When beryllium sulfide (110) on top of iridium triphosphide (110) is calculated with r²SCAN+rVV10, the interface separation energy is 0.733 J/m^2, the shortest distance across the interface is 2.11 Å and the interface dipole Δ is -0.301 eV.

We ran r²SCAN+rVV10 on Ni3Sn4(001) on top of iron(100) and found that its interface separation energy is 3.46 J/m^2, its shortest distance across the interface is 2.46 Å and its contact potential difference Φ(film) − Φ(substrate) is 0.601 eV.